r2SCAN (VASP) gives As on Ag's site at the coherent twin boundary on (111) in Ag (space group Fm-3m) (remark: not checked against measurements) a segregation energy (on the site nearest the fault plane, negative if bound) of -0.023 eV. PBEsol on rescaled r2SCAN geometries (VASP) predicts that Sn on Au's site at the coherent twin boundary on (111) in Au (space group Fm-3m) (remark: not checked against measurements) has a segregation energy (on the site nearest the fault plane, negative if bound) of -0.063 eV. PBEsol on r2SCAN geometries gives interstitial He at the intrinsic stacking fault on (111) in Pt (space group Fm-3m) (remark: not checked against measurements) a segregation energy (on the lowest site in the fault, negative if bound) of -0.669 eV. rev-vdW-DF2 predicts that Nb substituting for one Co atom at a depth of 0.9 Å in Co/Si-terminated CoSi(100) (remark: this method missed its lab check on pure metals) has a segregation energy (from the like site 4.3 Å deep, negative if this site is favored) of -1.74 eV.